With r2SCAN meta-GGA, we obtain for GaAl3N4 [P-43m] (+1.5% biaxial strain in the (001) plane, other dimensions held) a strain energy per atom of 6.370 meV/atom and a mean biaxial stress (tension positive) of 6.497 GPa. Calculations on ordered In0.25Ga0.75As [Pmm2, No. 25] (+1% biaxial strain in the (010) plane) with DFT-LDA yield a strain energy per atom of 2.100 meV/atom and a mean biaxial stress (tension positive) of 1.370 GPa. With r2SCAN meta-GGA, we obtain for AlB2P3 [P3m1, No. 156] (+0.75% uniaxial strain along [0001]) a strain energy per atom of 0.756 meV/atom and a uniaxial stress (tension positive) of 2.359 GPa. With r2SCAN meta-GGA, we obtain for ScZrTaO6 [P42nm, No. 102] (-2.4% biaxial strain in the (001) plane) (remark: doubtful: two programs disagree under PBEsol) a strain energy per atom of 16.52 meV/atom. With PET-OMAD-S (machine-learned potential), we obtain for Ag2ZnSiSSe3 [Cm, No. 8] (-0.8% biaxial strain in the (100) plane) a strain energy per atom of 0.889 meV/atom and a mean biaxial stress (tension positive) of -0.815 GPa. Calculations on AlB2P2As [I-4m2, No. 119] (+1% biaxial strain in the (001) plane) with r²SCAN-L yield a strain energy per atom of 2.120 meV/atom and a mean biaxial stress (tension positive) of 2.338 GPa. With GGA-PBEsol, we obtain for Zn7Se4S2Te [Cm, No. 8] (+1.8% shear strain between [001] and [010]) a strain energy per atom of 0.901 meV/atom and a stress in shear of 0.725 GPa. With MACE-MPA-0+D3(BJ) (machine-learned potential), we obtain for ordered Mg0.5Cd0.25Zn0.25O [I-42m, No. 121] (+0.8% biaxial strain in the (001) plane) a strain energy per atom of 0.366 meV/atom and a mean biaxial stress (tension positive) of 0.559 GPa. Calculations on LaLuNb2O8 [Cm, No. 8] (+2% biaxial strain in the (001) plane) with PET-MAD-S 1.6 (machine-learned potential) yield a strain energy per atom of 7.766 meV/atom and a mean biaxial stress (tension positive) of 4.534 GPa. Calculations on La2Ag4ZnIn3 [Amm2, No. 38] (+6.75% shear strain between [100] and [010]) with PET-OMAD-S (machine-learned potential) yield a strain energy per atom of 6.012 meV/atom and a stress in shear of 1.222 GPa. With MACE-MPA-0 (machine-learned potential), we obtain for ordered AgGaSe0.5S0.5Te [C2, No. 5] (+1% biaxial strain in the (001) plane) a strain energy per atom of 0.913 meV/atom and a mean biaxial stress (tension positive) of 0.532 GPa. Calculations on barium zinc oxide (BaZnO2) [Cmcm, No. 63] (+2% biaxial strain in the (010) plane) with PBEsol+D3(BJ) yield a strain energy per atom of 6.626 meV/atom and a mean biaxial stress (tension positive) of 3.483 GPa. With PET-OMAD-S (machine-learned potential), we obtain for ZnAlAsSe [R3m, No. 160] (-1.5% biaxial strain in the (0001) plane, other dimensions held) a strain energy per atom of 5.221 meV/atom and a mean biaxial stress (tension positive) of -2.547 GPa. Calculations on In4SbPBi2 [I-4] (+1% biaxial strain in the (001) plane) with r²SCAN+rVV10 yield a strain energy per atom of 1.215 meV/atom and a mean biaxial stress (tension positive) of 0.575 GPa. Calculations on beryllium monosulfide (BeS) [P-3m1, No. 164] (-3% biaxial strain in the (0001) plane, other dimensions held) with r²SCAN+D3(BJ) yield a strain energy per atom of 21.09 meV/atom and a mean biaxial stress (tension positive) of -7.713 GPa. Calculations on Hg4Se3Te [R3m] (-2.4% biaxial strain in the (11-20) plane) with r2SCAN meta-GGA yield a strain energy per atom of 7.587 meV/atom and a mean biaxial stress (tension positive) of -1.648 GPa. Calculations on BeTe [F-43m] (+0.5% uniaxial strain along [001]) with vdW-DF3-opt2 yield a strain energy per atom of 0.038 meV/atom and a uniaxial stress (tension positive) of 0.395 GPa. Calculations on wurtzite zinc monosulfide [P63mc, No. 186] (+1.5% shear strain between [0001] and [11-20]) with PET-OMat-S (machine-learned potential) yield a strain energy per atom of 0.425 meV/atom and a stress in shear of 0.450 GPa. Calculations on TaW3Mo4 [Pmmm, No. 47] (-1.5% biaxial strain in the (100) plane) with GGA-PBEsol (remark: doubtful) yield a strain energy per atom of 13.11 meV/atom. Calculations on PdAl2 [Fm-3m, No. 225] (+2.25% shear strain between [110] and [001]) with PET-MAD-S 1.6 (machine-learned potential) yield a strain energy per atom of 0.817 meV/atom and a stress in shear of 0.677 GPa. Calculations on CsZn4BiAs2 [P4/mmm] (-2% uniaxial strain along [001]) with HISS yield a strain energy per atom of 1.444 meV/atom and a uniaxial stress (tension positive) of -0.905 GPa. Calculations on CrB-type niobium monoboride (+1.6% biaxial strain in the (001) plane, other dimensions held) with SevenNet-0 (machine-learned potential) yield a strain energy per atom of 9.480 meV/atom and a mean biaxial stress (tension positive) of 7.864 GPa. Calculations on Sn3GeSi6 [R3m] (+3.38% shear strain between [0001] and [11-20]) with PET-MAD-S 1.6+D3(BJ) (machine-learned potential) yield a strain energy per atom of 2.659 meV/atom and a stress in shear of 1.084 GPa. Calculations on ordered Ge0.3Si0.7 [R3m, No. 160] (-0.75% biaxial strain in the (0001) plane) with AM05 yield a strain energy per atom of 1.536 meV/atom and a mean biaxial stress (tension positive) of -1.565 GPa.